Computed values

Within DFT-LDA, Mg2ZnAl (P21/m, no. 11) (ordered P21/m structure with 0% unlike-atom pairs) is found to have a mean density of states in a window of roughly ±0.4 eV centred on EF of 0.351 states/eV per atom.